{"formula": "yttrium cobalt silicide Y2Co5Si4", "sg": "No. 69", "xc": "r2SCAN", "avg. Bader charge (Y) [e]": 1.74, "avg. Bader charge (Co) [e]": -0.79, "avg. Bader charge (Si) [e]": 0.12}